Computed values

A Zn atom (neighbours O at 1.91, 2.01 and 2.05 Å; H at 1.64 Å; nearest metal Ga at 3.00 Å; 1.64 Å from the defect) at an O vacancy with one H 2.1 Å away (charge -1; as H on metal; the missing O was bonded to 1 In, 1 Ga and 1 Zn; the metals nearest to the vacant site are Zn at 1.5 Å, Ga at 1.6 Å, In at 2.4 Å, Ga at 3.1 Å and Zn at 3.3 Å) in non-crystalline In–Ga–Zn oxide with [In]:[Ga]:[Zn] = 1:3:2 was studied in r2SCAN ΔSCF (remark: not checked against measurements; a learned potential made the glass; the structure isn't a minimum in HSE06; metals trap two of the electrons, and in HSE06 such forms are almost never as stable as charge +1; without the cell's charged background, about 0.2 eV higher per unit of positive charge), where its ΔEB(Zn 2p) with respect to the pristine-film Zn average equals -0.29 eV.